Computed values

BaGaAlSe4 (P4/nbm), +1.5% biaxial strain in the (001) plane by r²SCAN -> mean atomic volume 30.0 Å³/atom
Ca2CuB (R3m) by GGA-PBEsol -> ab-plane ρ × λ 15.15 10⁻¹⁶ Ω m², Poisson's ratio from the Hill-averaged bulk and shear moduli 0.326
SrCd2Ga2 (I4/mmm) by HSE (remark: doubtful: it includes the strain energy of another functional's geometry) -> ΔHf -0.35 eV per atom
La5LuIn2N2 (I4/mmm) by HSE -> density of states N(E) averaged over approximately EF ± 0.2 eV 0.386 states/eV per atom, G_VRH 49.71 GPa, E_VRH 122.0 GPa, C11 130.3 GPa, C12 46.23 GPa, C13 44.41 GPa
O (Cmcm), at 1.5 GPa by r2SCAN+D3(BJ) -> lowest ω_opt(Γ) (< 0 if imaginary) 117.5 cm^-1
LaPt4Zn (Cmmm) by r²SCAN -> lowest ω_opt(Γ) (< 0 if imaginary) 61.09 cm^-1
Ti2ZnGe3 (Amm2) by HSE12s -> density of states N(E) averaged over approximately EF ± 0.2 eV 0.371 states/eV per atom
K2HgPbO4 (P2/m) by HSE -> ⟨dNN⟩ (Hg site, 6-fold coordination) 2.418 Å